Computed values

C$_{10}$H$_{10}$Br$_2$N$_2$Pd in C2/m, -1% (100) biaxial strain by rVV10 (remark: doubtful) => m$_e$* 1.43 m0
Cu$_4$CdHgBr$_8$ in Amm2 by HSE06 => lattice parameter along the a axis 8.189 Å, b-axis length 8.186 Å, cell length c 11.94 Å, volumetric mass density 5.005 g/cm3, mean nearest-neighbour (NN) spacing 2.507 Å